First-principles data

CoPd2ZrO6 (Imma) | r2SCAN+U | formation energy: -1.7 eV per atom
K4Ti5(CN2)10 (C2/m) | r2SCAN | formation energy: -0.5 eV per atom
GeSe3 (C222_1) | r2SCAN+rVV10 | formation energy: -0.2 eV per atom
Bi2CoSnO6 (P2_1/c) | r2SCAN+U+rVV10 | formation energy: -1.5 eV per atom
CaSn(CO3)2 (P2_1/c) | r2SCAN | formation energy: -1.9 eV per atom
Mn2Fe2AlB4 (Immm) | r2SCAN | formation energy: -0.3 eV per atom
Ni3GeO5 (R-3m) | r2SCAN+U | formation energy: -1.5 eV per atom
TaMo4C (P4/mmm) | r2SCAN | formation energy: -0.1 eV per atom
SrZnO (P4/nmm) | r2SCAN | formation energy: -1.9 eV per atom
WFeBi2 (P-3m1) | r2SCAN+rVV10 | formation energy: 0.1 eV per atom
Y4BiO4I (Cmmm) | r2SCAN | formation energy: -3.1 eV per atom
Sb2Te2S (R-3m) | rev-vdW-DF2 | formation energy: -0.2 eV per atom